DFT results

crystal; space group; case; theory; remark; result
monoclinic ZnTeO₄; P2/c, #13; T = 300 K; r2SCAN; -; "lattice contribution to the thermal conductivity parallel to a 6.3 W/m-K; b-axis lattice thermal conductivity 5.3 W/m-K; κ_lat (c axis) 6.7 W/m-K"
CsYbCoS3; Cmcm; at 300 K; r2SCAN+rVV10; -; "κ_L 2.3 W/m-K; κ_lat without phonon-isotope scattering 2.4 W/m-K; phonon thermal conductivity κ_ph in grains of size 100 nm 1.8 W/m-K; lattice contribution to the thermal diffusivity 1.6 mm²/s; C_V per unit volume 1.50 MJ/(m³ K); heat-capacity-weighted mean anharmonic linewidth relative to frequency (%) 1.4"
RhSF; P3m1; at 600 K; r2SCAN+rVV10; -; "lattice contribution to the thermal conductivity parallel to a 24 W/m-K; b-axis lattice thermal conductivity 24 W/m-K; κ_lat (c axis) 1.6 W/m-K"
Y6MnSn2S14; P3; at 300 K; r2SCAN; -; "κ_L 1.2 W/m-K; κ_lat without phonon-isotope scattering 1.2 W/m-K; phonon thermal conductivity κ_ph in grains of size 100 nm 0.96 W/m-K; lattice contribution to the thermal diffusivity 0.69 mm²/s; C_V per unit volume 1.72 MJ/(m³ K); heat-capacity-weighted mean anharmonic linewidth relative to frequency (%) 2.3"
monoclinic WMnBiO₆; Cc, #9; T = 300 K; r2SCAN+U; -; "lattice contribution to the thermal conductivity parallel to a 2.2 W/m-K; b-axis lattice thermal conductivity 1.9 W/m-K; κ_lat (c axis) 1.6 W/m-K"
tetragonal GaNaTe₂; I4/mcm, #140; T = 300 K; r2SCAN+rVV10; -; "κ_L 1.1 W/m-K; κ_lat without phonon-isotope scattering 1.1 W/m-K; phonon thermal conductivity κ_ph in grains of size 100 nm 0.93 W/m-K; lattice contribution to the thermal diffusivity 0.76 mm²/s; C_V per unit volume 1.42 MJ/(m³ K); heat-capacity-weighted mean anharmonic linewidth relative to frequency (%) 5.6"
orthorhombic Gd₅La₃O₁₂; I2₁2₁2₁, #24; T = 300 K; r2SCAN; -; "κ_L 6.6 W/m-K; κ_lat without phonon-isotope scattering 6.6 W/m-K; phonon thermal conductivity κ_ph in grains of size 100 nm 3.6 W/m-K; lattice contribution to the thermal diffusivity 3.1 mm²/s; C_V per unit volume 2.11 MJ/(m³ K); heat-capacity-weighted mean anharmonic linewidth relative to frequency (%) 2.0"
RuSbAs; Pmn21; at 300 K; r2SCAN; -; "lattice contribution to the thermal conductivity parallel to a 27 W/m-K; b-axis lattice thermal conductivity 22 W/m-K; κ_lat (c axis) 24 W/m-K"
triclinic Zr₃La₄O₁₂; P1̄, #2; T = 300 K; r2SCAN; -; "lattice contribution to the thermal conductivity parallel to a 4.7 W/m-K; b-axis lattice thermal conductivity 4.7 W/m-K; κ_lat (c axis) 3.9 W/m-K"
TbBi2O4Cl; P4/mmm; at 300 K; r2SCAN; -; "κ_L 6.8 W/m-K; κ_lat without phonon-isotope scattering 6.8 W/m-K; phonon thermal conductivity κ_ph in grains of size 100 nm 5.0 W/m-K; lattice contribution to the thermal diffusivity 3.2 mm²/s; C_V per unit volume 2.10 MJ/(m³ K); heat-capacity-weighted mean anharmonic linewidth relative to frequency (%) 2.7"
orthorhombic silver(III) fluoride (AgF₃); Pnma, #62; T = 300 K; r2SCAN; -; "lattice contribution to the thermal conductivity parallel to a 4.6 W/m-K; b-axis lattice thermal conductivity 4.0 W/m-K; κ_lat (c axis) 3.9 W/m-K"
Ca2Ta2O7; C2/m; at 600 K; r2SCAN; -; "lattice contribution to the thermal conductivity parallel to a 3.0 W/m-K; b-axis lattice thermal conductivity 2.2 W/m-K; κ_lat (c axis) 2.5 W/m-K"
monoclinic Sr₂SiTe₂Se₂; P2₁/m, #11; T = 300 K; r2SCAN+rVV10; -; "lattice contribution to the thermal conductivity parallel to a 0.52 W/m-K; b-axis lattice thermal conductivity 0.61 W/m-K; κ_lat (c axis) 0.66 W/m-K"
monoclinic In₂Sr₃As₄; C2/c, #15; T = 600 K; r2SCAN+rVV10; -; "lattice contribution to the thermal conductivity parallel to a 0.66 W/m-K; b-axis lattice thermal conductivity 0.70 W/m-K; κ_lat (c axis) 0.51 W/m-K"
cubic ordered Mg₀.₇₅Hg₀.₂₅Se; P4̄3m, #215; T = 300 K; r2SCAN+rVV10; -; "κ_L 3.0 W/m-K; κ_lat without phonon-isotope scattering 3.1 W/m-K; phonon thermal conductivity κ_ph in grains of size 100 nm 2.2 W/m-K; lattice contribution to the thermal diffusivity 2.1 mm²/s; C_V per unit volume 1.44 MJ/(m³ K); heat-capacity-weighted mean anharmonic linewidth relative to frequency (%) 1.8"
orthorhombic Al₂Fe₃Si₄; Cmcm, #63; T = 600 K; r2SCAN; -; "κ_L 4.2 W/m-K; κ_lat without phonon-isotope scattering 4.2 W/m-K; phonon thermal conductivity κ_ph in grains of size 100 nm 3.6 W/m-K; lattice contribution to the thermal diffusivity 1.3 mm²/s; C_V per unit volume 3.24 MJ/(m³ K); heat-capacity-weighted mean anharmonic linewidth relative to frequency (%) 2.1"
orthorhombic trilead tetraoxide (Pb₃O₄); Pbam, #55; T = 300 K; r2SCAN; -; "κ_L 2.0 W/m-K; κ_lat without phonon-isotope scattering 2.0 W/m-K; phonon thermal conductivity κ_ph in grains of size 100 nm 1.6 W/m-K; lattice contribution to the thermal diffusivity 0.93 mm²/s; C_V per unit volume 2.11 MJ/(m³ K); heat-capacity-weighted mean anharmonic linewidth relative to frequency (%) 6.2"
orthorhombic Cd₂HgS₃; Cmc2₁, #36; T = 300 K; r2SCAN+rVV10; -; "κ_L 1.3 W/m-K; κ_lat without phonon-isotope scattering 1.3 W/m-K; phonon thermal conductivity κ_ph in grains of size 100 nm 0.99 W/m-K; lattice contribution to the thermal diffusivity 0.87 mm²/s; C_V per unit volume 1.53 MJ/(m³ K); heat-capacity-weighted mean anharmonic linewidth relative to frequency (%) 3.0"
CsPdTe; C2/m; at 300 K; r2SCAN+rVV10; "metallic, and in good metals electrons carry most of the heat; the lattice part leaves out scattering by electrons, so may be too high"; "κ_L 0.83 W/m-K; κ_lat without phonon-isotope scattering 0.83 W/m-K; phonon thermal conductivity κ_ph in grains of size 100 nm 0.70 W/m-K; lattice contribution to the thermal diffusivity 0.72 mm²/s; C_V per unit volume 1.15 MJ/(m³ K); heat-capacity-weighted mean anharmonic linewidth relative to frequency (%) 4.4"
orthorhombic ZrFe₂O₅; Cmcm, #63; T = 300 K; r2SCAN+U; -; "lattice contribution to the thermal conductivity parallel to a 6.4 W/m-K; b-axis lattice thermal conductivity 6.0 W/m-K; κ_lat (c axis) 7.8 W/m-K"
triclinic Ge₂O₃F₂; P1̄, #2; T = 300 K; r2SCAN; -; "κ_L 8.6 W/m-K; κ_lat without phonon-isotope scattering 8.6 W/m-K; phonon thermal conductivity κ_ph in grains of size 100 nm 6.0 W/m-K; lattice contribution to the thermal diffusivity 2.8 mm²/s; C_V per unit volume 3.08 MJ/(m³ K); heat-capacity-weighted mean anharmonic linewidth relative to frequency (%) 1.6"
CoIn2GeO6; R3; at 300 K; r2SCAN+U; -; "κ_L 9.5 W/m-K; κ_lat without phonon-isotope scattering 9.5 W/m-K; phonon thermal conductivity κ_ph in grains of size 100 nm 5.2 W/m-K; lattice contribution to the thermal diffusivity 3.3 mm²/s; C_V per unit volume 2.86 MJ/(m³ K); heat-capacity-weighted mean anharmonic linewidth relative to frequency (%) 1.8"
rhombohedral IrCa₃O₆; R3̄, #148; T = 600 K; r2SCAN; -; "κ_L 3.7 W/m-K; κ_lat without phonon-isotope scattering 3.7 W/m-K; phonon thermal conductivity κ_ph in grains of size 100 nm 2.8 W/m-K; lattice contribution to the thermal diffusivity 1.3 mm²/s; C_V per unit volume 2.80 MJ/(m³ K); heat-capacity-weighted mean anharmonic linewidth relative to frequency (%) 3.5"
Sr3Al2As4; C2/c; at 300 K; r2SCAN+rVV10; -; "lattice contribution to the thermal conductivity parallel to a 2.1 W/m-K; b-axis lattice thermal conductivity 2.2 W/m-K; κ_lat (c axis) 1.7 W/m-K"